Calculated properties

Calculations on the (110) surface of Sr3Mg2Al4 [C2/m] (8.8 Å film) with BEEF-vdW yield an electron work function of 3.2 eV.